Calculated properties

Q: What does r²SCAN+rVV10 on rescaled r²SCAN geometries give for He trapped at a vacancy in Pt (Fm-3m) (remark: not checked against measurements; run without spin, though r2SCAN would give the crystal moments)?
A: The log10 of the vacancies per host atom needed to trap half of the He (100 °C) is -52.2, the log10 of the vacancies per host atom needed to trap half of the He (400 °C) is -28.6 and the log10 of the vacancies per host atom needed to trap half of the He (800 °C) is -17.7.

Q: What does RPBE give for a lone Ru adatom on stepped Au(111) at the B step (triangular microfacet) (remark: a lower site may have been missed; the adatom is metastable, as it's lower once it enters or rearranges the surface)?
A: The energy at the step's foot relative to the terrace is -0.774 eV.

Task: estimate the HSE06 result for substitutional nitrogen on the oxygen site neighboring substitutional magnesium on the hafnium site (NO–MgHf) in HfO₂ (Pca2₁, #29) (charge +2, spin 1/2, on the O site with 3 Hf at a mean 2.10 Å, about C1 symmetry, nucleus: Hf with 7 O at 2.08 to 2.28 Å, 3.02 Å from the atom with the most spin) (remark: the electron may be partly the host's own; the isotropic part lacks core polarization).
Answer: isotropic ¹⁷⁷Hf hyperfine coupling a 32.0 MHz and axial ¹⁷⁷Hf hyperfine coupling b (A∥ = a + 2b) 3.11 MHz

Task: estimate the ωB97M-V with measured sublimation enthalpies result for the reaction Ru(acac)3(g) → Ru(s) + 9/2 C2H4(g) + 6 CO(g) + 3/2 H2(g) (acac: acetylacetonate) (remark: this method missed its lab check).
Answer: reaction enthalpy at 298 K 6.72 eV

Task: estimate the transition-state theory on rev-vdW-DF2//r²SCAN+rVV10 result for the reaction O-H* + WF6 → O-WF5* + HF (first ligand exchange) on β-Si₃N₄(0001) (OH: 6.0/nm², NH: 6.0/nm²) (1.50 nm² cell) (remark: r2SCAN+rVV10 missed its lab check on barriers; a lower path may exist; other bonds change too).
Answer: log10 of the rate constant of crossing the barrier in s⁻¹ (from the adsorbed state, 100 °C) 0.0, log10 of the rate constant of crossing the barrier in s⁻¹ (from the adsorbed state, 200 °C) 2.7, log10 of the rate constant of crossing the barrier in s⁻¹ (from the adsorbed state, 300 °C) 4.5 and log10 of the rate constant of crossing the barrier in s⁻¹ (from the adsorbed state, 400 °C) 5.8

Q: What does DD-PBE0 give for self-trapped holes (a peroxide at charge +2) in amorphous InGaZnO4 of low density (5.53 g/cm³) (remark: a learned potential made the glass; not checked against measurements, and a related check on crystals missed)?
A: The standard deviation over sites at the top of the valence band of the transition level (+2/0) is 0.23 eV and the standard deviation over sites at the top of the valence band of the transition level above valence band (+2/0) is 0.22 eV.

Task: estimate the all-electron r²SCAN ΔSCF on r²SCAN+rVV10 geometries result for an S atom (bonded to 2 O and 2 Cl) of gaseous sulfuryl chloride (SO2Cl2) (isolated molecule).
Answer: core-level S 2p3/2 binding-energy shift (relative to S bonded to 2 H in gaseous H2S) 5.46 eV

Q: What does r2SCAN give for Ti₅Si₃ (P6₃/mcm, #193) (Mn5Si3-type structure, in tension along [10-10], other stresses relaxed) (remark: past the first instability in r2SCAN)?
A: The lowest phonon frequency (of the zone-centre optical modes, negative if imaginary, at 20% tensile strain) is -1.66 THz and the lowest phonon frequency (of the zone-centre optical modes, negative if imaginary, at 22.5% tensile strain) is -2.52 THz.